Simulation summary

an O dangling bond with two Hf back bonds close to the interface of amorphous HfO2 on monolayer MoS2 (a-HfO2 side of interface 2, d = 1.4 Å) was studied in TASK (remark: one site in one model; one charge is only metastable; the same calculation in HSE06 missed its lab check), where its energy separation from the monolayer MoS2 VBM up to the (+1/0) transition level equals -0.37 eV. Within r²SCAN+rVV10, the oxygen interstitial (O_i) in the vicinity of the monolayer MoS2/a-Al2O3 interface (in a-Al2O3 2.1 Å from interface 1, nearest neighbours 1 Al + 1 O when q = +2, 2 Al + 1 H when q = -2) (remark: one site in one model; the glass itself may hold the carrier; the defect moves or rebonds away from this site; the same calculation in HSE06 missed its lab check) is found to have an energy separation from the monolayer MoS2 VBM up to the (0/-2) transition level of 0.71 eV.